Calculated properties

compound, space group, method, refractive index, birefringence
NaBeAsO4, I-4, "r2SCAN, of the electrons alone, at long wavelengths", 1.619, 0.009
Gd2MgO6Zr, "P21/c, #14", "HSE06, on the structure from r2SCAN, of the electrons alone, at long wavelengths", 2.010, 0.054
BeSiN2, Pna21, "HSE06, of the electrons alone, at long wavelengths", 2.060, 0.017
Lu2ZrO5, Cmcm, "r2SCAN, of the electrons alone, at long wavelengths", 1.927, 0.059
ordered YGa0.5Al0.5O3, "P21/c, #14", "r2SCAN, of the electrons alone, at long wavelengths", 1.997, 0.032
LaTaO4 (lanthanum orthotantalate), "P21, #4", "HSEsol, of the electrons alone, at long wavelengths", 2.105, 0.045
BaLa6O20P4, "P-1, #2", "HSE06, of the electrons alone, at long wavelengths", 1.798, 0.052
Ca15Zn4BeO20, P1, "r2SCANh, of the electrons alone, at long wavelengths", 1.876, 0.018